Calculations on the reaction MoO2Cl2 → MoO2Cl* + Cl* at a full inhibitor layer of (dimethylamino)trimethylsilane (bound by SiMe3(NMe2) + H* → SiC3H9* + C2H7N; 2.8 per nm²), less one molecule per cell, on (0001)-oriented wurtzite ZnO with a hydroxyl-terminated surface carrying 5.6 bridged OH groups/nm² (1.44 nm² surface unit cell) with r2SCAN+rVV10 (remark: the polar slab has an unscreened field) yield a length of the reacting Mo–O bond in the transition-state structure of 2.14 Å, a length of the reacting Cl–Zn bond in the transition-state structure of 3.15 Å, a length of the reacting Mo–Cl bond in the transition-state structure of 3.44 Å and a length of the reacting O–Zn bond in the transition-state structure of 2.01 Å.